Calculated properties

Ti₃AlC(001)/m-HfO₂(001)/Ti₃AlC(001) stack, C atom (bonded to 5 Ti at 2.02 to 2.12 Å and 1 La at 2.60 Å; bonded to the added La; 2.1 Å into the electrode from the electrode's outer plane) at La on Ti's site (0.5 Å outside the electrode's outer plane) in a stack / r2SCAN ΔSCF (remark: atoms' shifts narrowly missed their lab check; one small model of the interface; atoms move off their sites; the stack's own moments are left out) / C 1s core-electron binding energy (CEBE) from the Fermi level, with one-line calibration to experiment: 281.79 eV / ΔBE of C 1s (reference: mean line inside the electrode, defect absent): -0.19 eV
amorphous In-Ga-Zn oxide (In:Ga:Zn = 1:1:2), Zn atom (bonded to 4 O; 3.77 Å from the defect) at an O vacancy with one H 3.7 Å away (charge -1; as H on metal; the missing O was bonded to 2 Ga and 1 Zn; the metals nearest to the vacant site are Zn at 1.4 Å, In at 1.9 Å, Zn at 2.3 Å, Ga at 3.0 Å and Zn at 3.3 Å) / r2SCAN (remark: such values missed their lab check; a learned potential made the glass; metals trap two of the electrons, and in HSE06 such forms are almost never as stable as charge +1) / ⁶⁷Zn quadrupolar coupling constant C_Q: 24.7 MHz / electric-field-gradient (EFG) asymmetry η: 0.57
reconstructed fluorinated h-La₂O₃(0001) with F, after adsorption of 1.7 HF per nm², reaction HF(g) → HF(surface, split or whole), periodic surface cell, 1.20 nm² in area / rev-vdW-DF2//r2SCAN+rVV10 (remark: not checked against measurements; a rebuilt layer, which a real surface needn't reach) / integral reaction energy at this coverage, averaged from zero coverage: -1.12 eV / incremental reaction energy, averaged from 0.8 per nm² up to this coverage: -1.18 eV
HfZrO₄ (Pc), sulfur dopant on an oxygen site, polar orthorhombic phase, Hf and Zr in alternate (001) planes, charge 0, at a 3-fold site of O, C1 symmetry, atom: the defect's S, with 2 Hf, 2 Zr and 5 O as neighbours / HSE06 at r2SCAN's lattice / highest single-atom vibrational wavenumber with all other atoms frozen: 507 cm⁻¹
gaseous ScCl3(NMe3)⁺, doublet, in loosely held pieces, cation of: trichloro(trimethylamine)scandium / ωB97X-D3(BJ) / Hirshfeld charge of the scandium atom: 0.72 e / Hirshfeld charge q(Cl) per atom: -0.21 e / Hirshfeld spin density on Sc: 0.00 / unpaired spin population on each chlorine from Hirshfeld analysis: 0.00
*MoCl₄ + *SiH₃ → *MoCl₃ + *SiH₃Cl on Si-terminated Mo₅Si₃(110) / rev-vdW-DF2 (remark: this method puts whole depositions too far uphill; a bond is so stretched that an adsorbate may be little more than its pieces) / reaction energy E_rxn, non-interacting separate adsorbates: -0.49 eV
amorphous indium-zinc oxide (1:5 In:Zn), O atom (bonded to 4 Zn; 2.91 Å from the defect) at interstitial H (charge +1; as a hydroxyl; nearest metals Zn at 2.3 Å, Zn at 2.3 Å, Zn at 2.6 Å, Zn at 2.6 Å and Zn at 2.7 Å) / HSE06 on r2SCAN geometries (remark: such values missed their lab check; a learned potential made the glass) / NQCC C_Q for ¹⁷O: -2.81 MHz
fluorinated m-HfO₂(001) (7.6 bridging F nm⁻²), further modified with 0.9 nm⁻² of O each replaced by 2 F, recoil ejection of HfF3 from the surface, collective kick of the HfF₃ unit (shared ligands in) along the surface normal, outward, 4 Hf–O and 3 F–Hf bonds to the surface, Hf at −2.30 Å relative to the highest atom, 1.06 nm² cell, 0 K / r2SCAN / mean Hf–O anchoring bond length, pre-kick: 2.11 Å / mean F–Hf anchoring bond length, pre-kick: 2.10 Å / mean d_Hf-F within the group before the kick: 2.09 Å / group Bader charge q_Bader before recoil: 0.50 e / QTAIM charge of the kicked Hf atom prior to the kick: 2.71 e / average QTAIM charge of the Hf atoms directly bonded to it before the impulse: 2.67 e